Within r2SCAN on r2SCAN+rVV10 geometries, a Cl atom (bonded to Mo, and to Ti of the surface; one of 4 alike) of intact adsorbed MoCl5 on clean C54 TiSi₂(001) surface (coverage 0.64 × 10¹⁴ cm⁻²) (remark: the thin slab distorts; the surface is metastable, as it has a lower form; at best metastable, as a reacted form is lower) is found to have a ground-state Bader charge of Cl of -0.62 e, a final-state partial charge on Cl from Bader analysis, including the charge of the core hole of -0.04 e, a Bader electrons gained by the adsorbate upon core-hole creation (overestimates the charge transfer) of 0.56 and a spread of the Cl 2p3/2 initial-state shifts across like atoms (highest minus lowest) of 0.08 eV.

Within DFT (r2SCAN), an added chlorine atom in amorphous W₆₄B₂₀N₁₆ (in one cell, at the highest saddle of the easiest endless path, with nearby atoms W 2.22, W 2.27, W 2.28, W 2.42, W 2.62 Å away) (remark: a learned potential made the glass) is found to have a Cl Bader charge of -0.81 e, a rough estimate of the partial volume of chlorine of 18.0 Å^3 and a max. host atom displacement (W moves most) of 1.16 Å.

A Cl atom (bonded to 4 Ta of the surface) of reacted TaCl5 (split into Cl3Ta (on Ta) and 2 × Cl (on Ta)) on adsorbate-free Ta(110) (coverage 0.81 × 10¹⁴ cm⁻²) was studied in r2SCAN on r2SCAN+rVV10 geometries (remark: other products may be lower), where its ground-state Bader charge of Cl equals -0.72 e, its final-state partial charge on Cl from Bader analysis, including the charge of the core hole equals -0.16 e and its Bader electrons gained by the adsorbate upon core-hole creation (overestimates the charge transfer) equals 0.51.

Within r2SCAN on r2SCAN+rVV10 geometries, a Cl atom (bonded to Sn, and to Hf of the surface; Cl-Sn 2.37 Å, Cl-surface Hf 2.92 Å) of intact adsorbed SnCl4 on monoclinic HfO₂(-111) hydroxylated to 2.3 bridged and 2.3 terminal OH groups/nm² (coverage 0.76 × 10¹⁴ cm⁻²) (remark: a bond of the surface opens) is found to have a ground-state Bader charge of Cl of -0.55 e, a final-state partial charge on Cl from Bader analysis, including the charge of the core hole of 0.08 e and a Bader electrons gained by the adsorbate upon core-hole creation (overestimates the charge transfer) of 0.19.

Within r2SCAN on r2SCAN+rVV10 geometries, a Cl atom (bonded to 3 Ir of the surface) of reacted SOCl2 (split into ClOS (on Ir and O) and Cl (on Ir)) on Ir(111) with one fcc-bound O atom per four top-layer Ir atoms (2×2 periodicity) (coverage 0.98 × 10¹⁴ cm⁻²) (remark: other products may be lower) is found to have a ground-state Bader charge of Cl of -0.32 e, a final-state partial charge on Cl from Bader analysis, including the charge of the core hole of 0.04 e and a Bader electrons gained by the adsorbate upon core-hole creation (overestimates the charge transfer) of 0.69.

Within r2SCAN on r2SCAN+rVV10 geometries, a Cl atom (bonded to Mo) of intact adsorbed MoO2Cl2 on adsorbate-free Cu(100) (coverage 0.99 × 10¹⁴ cm⁻²) (remark: at best metastable, as a reacted form is lower; a charge-transfer final state, so the main line may lie higher) is found to have a final-state partial charge on Cl from Bader analysis, including the charge of the core hole of 0.03 e and a Bader electrons gained by the adsorbate upon core-hole creation (overestimates the charge transfer) of 0.78.

Ca_Ga-Cl_O in β-Ga₂O₃ (charge 0, on the Ga site with 6 O at 1.94 to 2.07 Å and the O site with 3 Ga at 1.84 to 1.94 Å, atom: Cl with 2 Ga at 2.24 to 2.39 Å, 1 Ca at 2.55 Å and 3 O at 2.74 to 2.85 Å, part of the defect) was studied in DFT (r2SCAN), where its ground-state Bader charge of Cl equals -0.66 e.

Within DFT (r2SCAN), Cl bound to the Ti vacancy in RuTi (space group Pm-3m, #221) (chlorine with 8 Ru and 5 Ti in its coordination shell) is found to have a Bader charge on Cl of -0.60 e and a Cl Bader volume of 14.6 Å^3.

A Cl atom (bonded to Si of the surface) of reacted GeCl4 (split into Cl3Ge (on Si) and Cl (on Si)) on Si(100)(2×1) with 0.5 ML OH and 0.5 ML H paired on each dimer, with OH confined to one side of the row (coverage 0.85 × 10¹⁴ cm⁻²) was studied in r2SCAN on r2SCAN+rVV10 geometries (remark: the surface is metastable, as it has a lower form; includes a rearrangement of the slab; other products may be lower), where its ground-state Bader charge of Cl equals -0.77 e, its final-state partial charge on Cl from Bader analysis, including the charge of the core hole equals -0.03 e and its Bader electrons gained by the adsorbate upon core-hole creation (overestimates the charge transfer) equals 0.17.

A Cl atom (in CH2AlCl; bonded to Al) of reacted AlMe2Cl (split into CH2AlCl (on C), CH3 (on C) and H (on C)) on unpassivated diamond (100) 2×1 with symmetric dimers (coverage 0.99 × 10¹⁴ cm⁻²) was studied in r2SCAN on r2SCAN+rVV10 geometries (remark: other products may be lower), where its ground-state Bader charge of Cl equals -0.81 e, its final-state partial charge on Cl from Bader analysis, including the charge of the core hole equals 0.01 e and its Bader electrons gained by the adsorbate upon core-hole creation (overestimates the charge transfer) equals 0.28.

Within r2SCAN on r2SCAN+rVV10 geometries, a Cl atom (in Cl4W; bonded to W, and to W of the surface; one of 3 alike) of reacted WCl6 (split into Cl4W (on W) and 2 × Cl (on W)) on adsorbate-free W(110) (coverage 0.88 × 10¹⁴ cm⁻²) (remark: other products may be lower) is found to have a ground-state Bader charge of Cl of -0.61 e, a final-state partial charge on Cl from Bader analysis, including the charge of the core hole of -0.07 e, a Bader electrons gained by the adsorbate upon core-hole creation (overestimates the charge transfer) of 0.74 and a spread of the Cl 2p3/2 initial-state shifts across like atoms (highest minus lowest) of 0.10 eV.

A Cl atom (bonded to Cl, and to O and Zr of the surface) of intact adsorbed Cl2 on monoclinic ZrO₂(-111) hydroxylated to 4.5 bridged OH groups/nm² (coverage 0.75 × 10¹⁴ cm⁻²) was studied in r2SCAN on r2SCAN+rVV10 geometries (remark: at best metastable, as a reacted form is lower; a bond of the surface opens), where its ground-state Bader charge of Cl equals 0.03 e.

A Cl atom (in BCl2; bonded to B) of reacted BCl3 (split into BCl2 (on C and Si) and Cl (on Si)) on clean hexagonal 4H-SiC(11-20) (coverage 0.93 × 10¹⁴ cm⁻²) was studied in r2SCAN on r2SCAN+rVV10 geometries (remark: other products may be lower), where its ground-state Bader charge of Cl equals -0.68 e.

Within r2SCAN on r2SCAN+rVV10 geometries, a Cl atom (bonded to Ga of the surface) of reacted SiH2Cl2 (split into ClH2Si (on As) and Cl (on Ga)) on bare In₀.₅Ga₀.₅As(110) surface (coverage 0.69 × 10¹⁴ cm⁻²) (remark: the alloy is an ordered stand-in; other products may be lower) is found to have a ground-state Bader charge of Cl of -0.63 e, a final-state partial charge on Cl from Bader analysis, including the charge of the core hole of 0.05 e and a Bader electrons gained by the adsorbate upon core-hole creation (overestimates the charge transfer) of 0.27.

A Cl atom (bonded to Hf, and to La of the surface; one of 2 alike) of intact adsorbed HfCl4 on La₂O₃(0001) (hexagonal phase, clean surface) (coverage 0.83 × 10¹⁴ cm⁻²) was studied in r2SCAN on r2SCAN+rVV10 geometries (remark: a little less sure, as it converged slowly), where its final-state partial charge on Cl from Bader analysis, including the charge of the core hole equals 0.05 e and its Bader electrons gained by the adsorbate upon core-hole creation (overestimates the charge transfer) equals 0.15.

Within DFT (r2SCAN), an added Cl atom (bonded to 6 Ti at 2.33 to 2.49 Å; 0.9 Å into the electrode from the electrode's outer plane that the polarization points towards) at Cl on N's site (0.9 Å into the electrode from the electrode's outer plane that the polarization points towards) in a stack of o-phase Hf₀.₅Zr₀.₅O₂ MIM stack (TiN(111) electrodes, O excess of 5.6 atoms nm⁻²) (remark: one small model of the interface; the oxide has a head-to-head domain wall) is found to have a ground-state Bader charge of Cl of -0.91 e.

A Cl atom (in AlCl2; bonded to Al, and to 3 Co of the surface) of the adsorbed product of the step AlCl3 → AlCl2* + Cl* on adsorbate-free Co(0001) (coverage 1.19 × 10¹⁴ cm⁻²) was studied in r2SCAN on r2SCAN+rVV10 geometries (remark: the product may have lower forms), where its ground-state Bader charge of Cl equals -0.70 e, its final-state partial charge on Cl from Bader analysis, including the charge of the core hole equals -0.12 e and its Bader electrons gained by the adsorbate upon core-hole creation (overestimates the charge transfer) equals 0.63.

Within DFT (r2SCAN), Cl bound to the Si vacancy in CoSi (space group P2₁3, #198) (chlorine with 7 Co and 3 Si in its coordination shell) is found to have a Bader charge on Cl of -0.53 e and a Cl Bader volume of 12.8 Å^3.

A Cl atom (bonded to Si, and to Si of the surface; Cl-Si 2.34 Å, Cl-surface Si 2.24 Å) of intact adsorbed SiHCl3 on bare (0001) β-Si₃N₄ (coverage 0.67 × 10¹⁴ cm⁻²) was studied in r2SCAN on r2SCAN+rVV10 geometries (remark: the surface is metastable, as it has a lower form; at best metastable, as a reacted form is lower), where its ground-state Bader charge of Cl equals -0.73 e, its final-state partial charge on Cl from Bader analysis, including the charge of the core hole equals -0.04 e and its Bader electrons gained by the adsorbate upon core-hole creation (overestimates the charge transfer) equals 0.25.

Cl bound to the Al vacancy in Ti₂AlC (space group P6₃/mmc, #194) (chlorine with 6 Ti and 6 Al in its coordination shell) was studied in DFT (r2SCAN), where its Bader charge on Cl equals -0.92 e and its Cl Bader volume equals 22.6 Å^3.